According to optB88-vdW//rev-vdW-DF2, splitting of chemisorbed HBr into bromine and hydrogen adatoms on Mo(110) pre-covered by bromine at 6.2 atoms/nm² (in-plane cell area 1.12 nm²) (remark: the same calculation in rev-vdW-DF2 missed its lab check on clean surfaces' barriers; the saddle is mainly another motion than the bond's breaking) has an activation barrier from the adsorbed reactant of 0.06 eV and a reverse activation barrier from the separately adsorbed products of 2.24 eV.
At the RPBE//rev-vdW-DF2 level, the reaction SiClI* → SiI* + Cl* on Si-terminated MnP-type RhSi(011) (axes b < a < c) shows an activation barrier from the adsorbed reactant of 0.28 eV.
According to r2SCAN+rVV10//rev-vdW-DF2, Ir(cyclo[C(CHCH3)CHCHCHCH])(cod)* → Ir(cod)* + cyclo[C(CHCH3)CHCHCHCH]* on Ir(211) (cod: 1,5-cyclooctadiene) (remark: the same calculation in rev-vdW-DF2 missed its lab check; the barrier may be far too high, as the path may not begin at the reactant's lowest pose) has an activation barrier from the adsorbed reactant of 0.67 eV.
According to rev-vdW-DF2, the reaction Ta((CH3)3CN)(N(CH3)2)3* → Ta((CH3)3CN)(CH3NCH2)(N(CH3)2)2* + H* on Si-terminated TaSi2(10-12) (remark: this method missed its lab check) has an activation barrier from the adsorbed reactant of 1.22 eV and an energy of the transition state relative to the gas-phase reactant of -1.07 eV.